Computed values

We ran vdW-DF3-opt2 on the point defect Hfᵢ (q = 0) in Cu1 Hf1 Sc1 [I4mm, No. 107] (27-atom simulation cell) and found that its N(E) within ~0.4 eV of EF is 1.024 states/eV per atom. When the point defect Cl_O (next to 2 Ir) in pyrochlore yttrium iridate (1 of 28 replaced) is calculated with PBEsol, the N(E) within ~0.4 eV of EF is 0.416 states/eV per atom. We ran PBEsol on Lu substituting for Y in YScSb2 [R-3m] (1 in 7) and found that its N(E) within ~0.4 eV of EF is 0.189 states/eV per atom. We ran optPBE-vdW on Mo substituting for Mn in TiMnRuAl [F-43m] (1 in 8) and found that its N(E) within ~0.4 eV of EF is 0.886 states/eV per atom, its electron spin polarization in an energy window around EF is -63.99 % and its maximum spin magnetic moment on a single atom is 2.533 Bohr magnetons. When Ba4 Cd4 Pd1 Rh7 [Cm, No. 8] is calculated with r2SCAN, the N(E) within ~0.4 eV of EF is 0.780 states/eV per atom and the E_mix (ref. BaPd₂Cd and BaRh₂Cd, both Pmmn) is 7.420 meV atom⁻¹. We ran r2SCAN on Fe substituting for Ni in Co4NiAg3 [Pmm2] (1 in 4) and found that its N(E) within ~0.4 eV of EF is 0.683 states/eV per atom, its electron spin polarization in an energy window around EF is -58.75 %, its total spin moment ms of the cell is 34.95 Bohr magnetons and its maximum spin magnetic moment on a single atom is 3.141 Bohr magnetons. When La1 Mn2 Rh3 [P6/mmm, No. 191] is calculated with r²SCAN+rVV10, the N(E) within ~0.4 eV of EF is 0.666 states/eV per atom, the electron spin polarization in an energy window around EF is 10.98 % and the maximum spin magnetic moment on a single atom is 3.718 Bohr magnetons. We ran r2SCAN on In5NAs3Sb [R3m] and found that its N(E) within ~0.4 eV of EF is 0.079 states/eV per atom. When the point defect Mg_In in Hf3 In3 Ti2 [P6₃/mcm, No. 193] (Mg doping level: 16.7%) is calculated with r²SCAN+SOC, the N(E) within ~0.4 eV of EF is 1.094 states/eV per atom. When the point defect Ru_Co (q = 0) (next to 9 Co and 3 Ru) in Co3 Ru1 [P-6m2, No. 187] (36-atom simulation cell) is calculated with r2SCAN, the N(E) within ~0.4 eV of EF is 0.998 states/eV per atom, the electron spin polarization in an energy window around EF is -29.07 %, the total spin moment ms of the cell is 46.01 Bohr magnetons and the maximum spin magnetic moment on a single atom is 1.944 Bohr magnetons. We ran vdW-DF2 on the point defect In_Pd in Ag2 Pd1 Sn1 [P-6m2, No. 187] (1 of 9 replaced) (remark: doubtful) and found that its N(E) within ~0.4 eV of EF is 0.462 states/eV per atom. We ran GFN1-xTB (tight binding) on the point defect S_C in C1 Ge2 Si1 [R3m, No. 160] (S doping level: 14.3%) (remark: doubtful: it relaxed to a cell whose proportions differ from the given one's by over 8%) and found that its N(E) within ~0.4 eV of EF is 0.349 states/eV per atom. When Ga1 In2 Te3 [C2/m, No. 12] is calculated with PBEsol, the N(E) within ~0.4 eV of EF is 0.419 states/eV per atom. When the point defect Al_In in silver indium diselenide [R-3m, No. 166] (1 of 7 replaced) is calculated with PBEsol, the N(E) within ~0.4 eV of EF is 0.338 states/eV per atom. We ran r2SCAN on Fe1 Mn3 Ti4 [P4/mmm, No. 123] (remark: doubtful) and found that its N(E) within ~0.4 eV of EF is 0.836 states/eV per atom, its electron spin polarization in an energy window around EF is -61.41 % and its maximum spin magnetic moment on a single atom is 2.245 Bohr magnetons. We ran HSE06 on the point defect Va_N (q = 0) in C4 Hf5 N2 Ta1 [P-3m1, No. 164] (36-atom simulation cell) and found that its N(E) within ~0.4 eV of EF is 0.150 states/eV per atom. We ran HSE06 on the point defect Va_Ta (q = 0) (site 2 of 2) in C5 Ta3 Ti2 [R-3m, No. 166] (40-atom simulation cell) and found that its N(E) within ~0.4 eV of EF is 0.184 states/eV per atom. When the point defect Al_Cu (q = 0) in Al4 Cu1 Ni3 [Im-3m, No. 229] (32-atom simulation cell) is calculated with r2SCAN, the N(E) within ~0.4 eV of EF is 0.299 states/eV per atom. When Ga substituting for Ni (site 2 of 5) in Fe4Co2PtNi9 [Pmmm] (11.1% Ga) is calculated with HSEsol, the N(E) within ~0.4 eV of EF is 0.229 states/eV per atom, the electron spin polarization in an energy window around EF is -12.12 %, the total spin moment ms of the cell is 23.04 Bohr magnetons and the maximum spin magnetic moment on a single atom is 3.501 Bohr magnetons. When the point defect Sr_Ru in ruthenium oxide [Pa-3, No. 205] (1 of 8 replaced) is calculated with r2SCAN, the N(E) within ~0.4 eV of EF is 0.599 states/eV per atom. We ran r2SCAN on Cl substituting for Se (site 4 of 4) in VMo2NbSe8 [P-6m2] (1 in 24) (remark: doubtful: a missing or small moment may come from starting with too little spin, or none) and found that its N(E) within ~0.4 eV of EF is 0.257 states/eV per atom, its electron spin polarization in an energy window around EF is -1.49 % and its total spin moment ms of the cell is 3.006 Bohr magnetons. We ran TM on a neutral C vacancy (site 3 of 4) in Zr7TaC4N4 [Pm] (32-atom cell) and found that its N(E) within ~0.4 eV of EF is 0.309 states/eV per atom. When the point defect Sb_Si in Al1 Ca1 Si1 [I4₁md, No. 109] (1 of 10 replaced) is calculated with MS0, the N(E) within ~0.4 eV of EF is 0.296 states/eV per atom. We ran r²SCAN+rVV10 on the point defect Li_Ge in L12 Fe₃Ge (1 of 8 replaced) and found that its N(E) within ~0.4 eV of EF is 0.464 states/eV per atom, its electron spin polarization in an energy window around EF is -7.50 % and its maximum spin magnetic moment on a single atom is 2.701 Bohr magnetons.